Simulation summary

Formula & Space group & System & Functional & CBM depth below vacuum [eV] & experiment \\
\hline
C4H14CdCl4N2 & P21/c & (001) face, outermost layer H (out of HCl), subsurface Cl (out of HCl) and H, from the bulk band edges & r2SCAN+rVV10 & 3.0 & - \\
La2Ti2O7 & Cmc21 & (110) surface, ending in O over Ti and O, from the bulk band edges & r2SCAN & 2.9 & - \\
dithallium triselenide & C2/c & (001) face, outermost layer Se, subsurface Se and Tl, from the bulk band edges & r2SCAN+rVV10 & 4.2 & - \\
Ag2GeSeS2 & Cmc21 & (010) face, outermost layer Ag2Se, subsurface Ge, from the bulk band edges & r2SCAN & 4.9 & - \\
NaAlO2 & Pna21 & (100) surface, ending in O over NaAl, from the bulk band edges & HSE06 & 1.5 & - \\
ordered BeTe0.75Se0.25 & P-4m2 & (001) face, outermost layer a half layer of Be, subsurface Te, Be and Se, from the bulk band edges & HSE06 & 2.8 & - \\
Lu6Ge4O17 & P2/c & (001) face, outermost layer Lu, subsurface O and O, from the bulk band edges & r2SCAN & 1.4 & - \\
ordered ZnTe0.5Se0.5 & Cm & (010) face, outermost layer Zn2TeSe, subsurface Zn2TeSe, from the bulk band edges & HSE06 & 3.7 & - \\
Ag3Cu3P2S8 & P1 & (010) surface, ending in S over Cu2S, from the bulk band edges & HSE06 & 3.7 & - \\
V4NiS8 & C2/m & (20-1) face, outermost layer Ni, subsurface S, 2 S, S and V, from the bulk band edges & r2SCAN & 4.3 & - \\
anatase TiO2 & I41/amd & (100) surface, ending in TiO2 over TiO2, from the bulk band edges & r2SCAN & 5.0 & TiO2 (anatase, I41/amd): electron affinity = 4.1 eV (conduction band minimum relative to vacuum) \\
CsMgCl3·6H2O & C2/c & (001) face, outermost layer a half layer of CsCl2, subsurface H, from the bulk band edges & HSE06 & 1.1 & - \\
MoZnMg2N4 & I-42m & (110) face, outermost layer a half layer of Mg, subsurface N, from the bulk band edges & r2SCAN & 3.7 & - \\
CuCrSnS4 & Imma & (001) surface, ending in 2 S over 2 Sn, from the bulk band edges & r2SCAN & 4.8 & - \\
charge-ordered Co2YBaO5 & - & (101) face, outermost layer a half layer of O, subsurface O and O, from the bulk band edges & r2SCAN & 3.9 & - \\
Mg(OH)F & Pnma & (100) surface, ending in O over H, from the bulk band edges & r2SCAN & 0.9 & - \\